Simulation summary

Ge_Al substitutional defect at the 180° DW on (21-30) in wz-AlN, an IDB* with a kink every 2½ cells, whose step moves those kinks, charge +1, one defect per 82 Å² of wall by PBEsol on r2SCAN+rVV10 geometries (remark: not checked against measurements) => energy barrier for moving the defect-free domain wall over the same wall area 0.940 eV
paired Y_Hf and V_O at the 180° DW on (010) in o-HfO2 (Pca2_1), with the tetragonal pattern kept and the polar layers in register, charge +1, defect at (0, 0, 0) and (0.25, -0.25, -0.25) of the non-polar parent's cell, 3-fold O site, one defect per 53 Å² of wall, wall moving with oxygen staying in its cation tetrahedron by HSE06 on r2SCAN+rVV10 geometries (remark: not checked against measurements) => energy barrier for moving the defect-free domain wall over the same wall area 0.254 eV
Ti impurity replacing Hf at the 180° DW on (100) in the polar o-phase (Pca2_1) of HfO2, with the tetragonal pattern kept and the polar layers in register, charge 0, defect at (0, 0, 0) of the non-polar parent's cell, one defect per 51 Å² of wall, wall moving with oxygen staying in its cation tetrahedron by r2SCAN+rVV10 (remark: not checked against measurements; depends on the cell's width) => energy barrier for moving the defect-free domain wall over the same wall area 0.308 eV
V_O at the 180° domain wall parallel to (100) in the polar orthorhombic Pca2₁ phase of Hf0.5Zr0.5O2, with the tetragonal pattern kept and the polar layers in register, cations ordered in planes that alternate along c, charge +2, defect at (0.25, 0.25, 0.25) of the non-polar parent's cell, 4-fold O site, one defect per 51 Å² of wall, wall moving with oxygen staying in its cation tetrahedron by r2SCAN+rVV10 (remark: not checked against measurements; depends on the cell's width) => energy barrier for moving the defect-free domain wall over the same wall area 0.281 eV